[PBEsol] cesium scandium sulfide (CsScS2) [P63/mmc, No. 194], -4.5% uniaxial strain along [1-100], other dimensions held: energy relative to the unstrained cell = 15.07 meV/atom, uniaxial stress, positive in tension = -4.323 GPa
[r2SCAN] Ba4PoTe3 [Pm-3m, No. 221], +0.8% biaxial strain in the (001) plane: energy relative to the unstrained cell = 1.356 meV/atom, mean in-plane stress, positive in tension = 0.592 GPa
[r2SCAN] WO2 [P21/c]: density of states within about 0.4 eV of the Fermi level = 0.146 states/eV per atom
[SOGGA] Al2As3In2P [P3m1, No. 156] (remark: without LO-TO splitting): top optical phonon = 422 cm-1